Calculated properties

crystal & system & method & remark & ΔE_rxn (species adsorbed separately) [eV] \\
\hline
elementary step AlH(CH3)2* → AlH(CH3)* + CH3* on IrAl(110) (Al/Ir termination) precovered with 2.9 PF3 per nm² & 1.02 nm² surface supercell & r²SCAN+rVV10//rev-vdW-DF2 & this method puts whole depositions too far uphill; a bond is so stretched that an adsorbate may be little more than its pieces & -0.42 \\